H_i near the a-HfO2/a-In2O3 interface, depth of 6.8 Å in amorphous In2O3 from interface 2, 1 O neighbor(s) in charge state +1, 2 In neighbor(s) in charge state -1 | HSE (remark: one site in one model; shallow levels aren't counted) | most stable charge state over the full E_F range of the a-In2O3 bandgap: 1 e